Calculated properties

## monoclinic ordered Ga$_{0.5}$Al$_{0.5}$P (#8)
PBEsol results
unit cell dimension a: 12.79 Å
cell length b: 3.860 Å
lattice constant c: 6.677 Å
mass density: 3.247 g/cc
mean nearest-neighbor separation: 2.360 Å
lattice parameter β (conventional cell): 100.1 °

## monoclinic Ga$_{3}$AlN$_{2}$AsP (#8), -0.75% biaxial strain in the (010) plane
LDA results
unit cell dimension a: 6.997 Å
cell length b: 7.058 Å
lattice constant c: 4.923 Å
mass density: 5.054 g/cc
mean nearest-neighbor separation: 2.065 Å
shortest N nearest-neighbour distance: 1.945 Å

## InAl2P2As (Imm2)
PBEsol results
unit cell dimension a: 4.003 Å
cell length b: 4.020 Å
lattice constant c: 16.99 Å
mass density: 3.713 g/cc
mean nearest-neighbor separation: 2.423 Å

## hexagonal GdZrCo$_{12}$P$_{7}$ (#174)
PBE+U results
unit cell dimension a: 8.970 Å
lattice constant c: 3.572 Å